PdInSb (F-43m) by DFT (r2SCAN) => DOS at EF 0.32 per eV per atom
Cd(BF4)Br (C2/m) by r2SCAN+rVV10 => energy above the hull (EAH) 66 meV per atom, E_coh 4.30 eV/atom, ρ_calc 4.12 g/cm3